Ni16Mg6Si7 [Fm-3m] was studied in r2SCAN, from the Fermi surface, where its mean plasma frequency equals 2.37 eV.
Rh3LaSi2 [Imma] was studied in r2SCAN, from the Fermi surface, where its mean plasma frequency equals 2.64 eV.